First-principles data

At the r2SCAN level, a Ga atom (neighbours O at 1.81, 1.86 and 1.88 Å; H at 1.58 Å; nearest metal Ga at 2.90 Å; 1.58 Å from the defect) at an O vacancy holding one H (charge 0; as H on metal; the missing O was bonded to 1 In and 2 Ga; nearest metals Ga at 1.7 Å, In at 2.1 Å, Ga at 2.4 Å, In at 3.0 Å and Ga at 3.6 Å) in amorphous In-Ga oxide (In:Ga = 1:2) (remark: a learned potential made the glass; it may ionize in a larger cell; this form is never the stable one in HSE06) shows an integrated s spin density within the atom's PAW sphere of 0.006 electrons, an α minus β p-electron population in the atom's PAW sphere of 0.014 electrons and a d-projected spin population within the atomic PAW sphere of 0.003 electrons. According to r2SCAN, a Zn atom (neighbours O at 1.94, 2.03 and 2.03 Å; H at 1.68 Å; nearest metal In at 2.94 Å; 1.68 Å from the defect) at an O vacancy holding one H (charge 0; as H on metal; the missing O was bonded to 2 In and 1 Zn; nearest metals Zn at 1.9 Å, In at 2.1 Å, In at 2.9 Å, In at 3.2 Å and In at 3.4 Å) in amorphous indium-zinc oxide (1:1 In:Zn) (remark: a learned potential made the glass; it may ionize in a larger cell; this form is never the stable one in HSE06) has an integrated s spin density within the atom's PAW sphere of 0.004 electrons, an α minus β p-electron population in the atom's PAW sphere of 0.006 electrons and a d-projected spin population within the atomic PAW sphere of 0.003 electrons. At the LAK on r2SCAN geometries level, an In atom (neighbours O at 2.02, 2.06, 2.12 and 2.13 Å; H at 2.06 Å; nearest metal Zn at 3.27 Å; 2.06 Å from the defect) at an O vacancy holding one H (charge 0; as H on metal; the missing O was bonded to 1 In, 1 Ga and 1 Zn; nearest metals Ga at 1.3 Å, Zn at 2.2 Å, In at 2.3 Å, In at 3.1 Å and Ga at 3.5 Å) in non-crystalline InGaZnO4 formed by cooling at 270 kelvin per picosecond (remark: a learned potential made the glass; it may ionize in a larger cell; this form is never the stable one in HSE06) shows an integrated s spin density within the atom's PAW sphere of 0.008 electrons, an α minus β p-electron population in the atom's PAW sphere of 0.012 electrons and a d-projected spin population within the atomic PAW sphere of 0.005 electrons. At the LAK on r2SCAN geometries level, an O atom (neighbours Zn at 1.93 Å (which has 4 O), Zn at 1.96 Å (3 O), Zn at 2.03 Å (4 O), Zn at 2.05 Å (4 O); 3.23 Å from the defect) at an O vacancy holding one H (charge 0; as H on metal; the missing O was bonded to 4 Zn; nearest metals Zn at 1.9 Å, Zn at 1.9 Å, Zn at 2.2 Å, Zn at 2.7 Å and Zn at 2.9 Å) in amorphous gallium-zinc oxide (1:5 Ga:Zn) (remark: a learned potential made the glass; it may ionize in a larger cell; this form is never the stable one in HSE06) shows an integrated s spin density within the atom's PAW sphere of 0.005 electrons and an α minus β p-electron population in the atom's PAW sphere of 0.043 electrons. According to LAK on r2SCAN geometries, a Ga atom (neighbours O at 1.81, 1.82, 1.88 and 1.90 Å; nearest metal Zn at 2.78 Å; 4.67 Å from the defect) at an O vacancy holding one H (charge 0; as H on metal; the missing O was bonded to 2 Ga and 1 Zn; nearest metals Zn at 1.7 Å, Ga at 2.1 Å, Ga at 2.1 Å, Ga at 3.4 Å and Zn at 3.4 Å) in amorphous gallium-zinc oxide (1:2 Ga:Zn) (remark: a learned potential made the glass; it may ionize in a larger cell; this form is never the stable one in HSE06) has an integrated s spin density within the atom's PAW sphere of 0.002 electrons, an α minus β p-electron population in the atom's PAW sphere of 0.002 electrons and a d-projected spin population within the atomic PAW sphere of 0.001 electrons. At the HSE06 on r2SCAN geometries level, an In atom (neighbours O at 2.11, 2.20, 2.20, 2.26, 2.31 and 2.34 Å; nearest metal Zn at 3.20 Å; 4.17 Å from the defect) at an O vacancy with one H 2.9 Å away (charge 0; as H on metal; the missing O was bonded to 3 In; the metals nearest to the vacant site are In at 2.1 Å, In at 2.5 Å, In at 2.6 Å, Ga at 2.7 Å and Ga at 3.1 Å) in a-InGaZnO (In:Ga:Zn = 2:1:3) (remark: a learned potential made the glass; the structure isn't a minimum in HSE06; it may ionize in a larger cell; this form is never the stable one in HSE06) shows an integrated s spin density within the atom's PAW sphere of 0.005 electrons, an α minus β p-electron population in the atom's PAW sphere of 0.002 electrons and a d-projected spin population within the atomic PAW sphere of 0.000 electrons. At the r2SCAN level, an H atom (neighbours Zn at 1.64 Å (which has 3 O), Zn at 1.73 Å (3 O); nearest O at 2.58 and 2.68 Å) at an O vacancy with one H 3.9 Å away (charge 0; as H on metal; the missing O was bonded to 1 In and 3 Zn; the metals nearest to the vacant site are In at 1.9 Å, Zn at 1.9 Å, In at 2.4 Å, In at 2.6 Å and Zn at 3.2 Å) in amorphous indium-zinc oxide (1:2 In:Zn) (remark: a learned potential made the glass; it may ionize in a larger cell; this form is never the stable one in HSE06) shows an integrated s spin density within the atom's PAW sphere of 0.003 electrons. At the r2SCAN level, an H atom (neighbours Ga at 1.62 Å (which has 3 O), In at 2.13 Å (3 O); nearest O at 2.74 and 2.82 Å) at an O vacancy holding one H (charge 0; as H on metal; the missing O was bonded to 1 In, 1 Ga and 1 Zn; nearest metals Ga at 2.0 Å, In at 2.1 Å, Zn at 2.5 Å, Zn at 3.3 Å and Zn at 3.7 Å) in a-InGaZnO (In:Ga:Zn = 5:1:6) (remark: a learned potential made the glass; it may ionize in a larger cell; this form is never the stable one in HSE06) shows an integrated s spin density within the atom's PAW sphere of 0.024 electrons.